Calculated properties

Si4Se5S in C2/m, #12
functional: DFT (PBEsol)
average distance from the Si site to its 6 nearest neighbors: 2.527 Å

magnesium orthosilicate in C2/m, #12
functional: DFT (r2SCAN)
average distance from the Si site to its 6 nearest neighbors: 1.838 Å

cobalt monosilicide in C2/m, #12
functional: DFT (r2SCAN)
average distance from the Si site to its 6 nearest neighbors: 2.334 Å